According to r2SCAN+rVV10, Tl2Hg2Se2S (space group P-1) has a magnitude of the S quadrupole coupling constant of 19.2 MHz and a maximum sulfur nuclear quadrupole resonance (NQR) frequency of 9.69 MHz.